Computed values

Task: estimate the r2SCAN meta-GGA result for Sr2N2Br [#15].
Answer: enthalpy of formation -1.26 eV atom⁻¹

Task: estimate the r2SCAN+rVV10 result for Tl6I5Br [C2/m].
Answer: Tl 6s orbital occupancy per atom 2.0, thallium 6s band centre (filled states only, valence band top at zero) -4.21 eV, Tl 6p orbital occupancy per atom 0.9, I 5p orbital occupancy per atom 5.2, iodine 5p band centre (filled states only, valence band top at zero) -1.72 eV and Br 4p orbital occupancy per atom 5.4

Task: estimate the r2SCAN meta-GGA result for AcCH [#12].
Answer: calculated bandgap energy 0.00 eV

Q: What does r2SCAN meta-GGA give for Sr2Rh2Ga [#71]?
A: The Ga-site V_zz is 13.0 ×10²¹ V/m², the Ga quadrupolar asymmetry parameter η_Q is 0.36, the magnitude of the Ga quadrupole coupling constant is 53.6 MHz and the maximum gallium nuclear quadrupole resonance (NQR) frequency is 27.4 MHz.

Q: What does r2SCAN meta-GGA give for wurtz-stannite Cu2FeSiS4?
A: The C11 is 137 GPa, the C12 is 61.9 GPa, the C13 is 53.3 GPa, the C22 is 129 GPa, the C23 is 53.7 GPa and the C33 is 164 GPa.

Task: estimate the r2SCAN+rVV10 result for Eu2NI [#166].
Answer: enthalpy of formation -1.45 eV atom⁻¹

Task: estimate the r2SCAN meta-GGA result for CaLa3Ru [#1].
Answer: average Bader charge of Ca 0.96 e, average Bader charge of La 0.34 e and average Bader charge of Ru -1.98 e

Task: estimate the r2SCAN meta-GGA result for VFe3Co [#11].
Answer: total magnetic moment per atom 1.62 μB per atom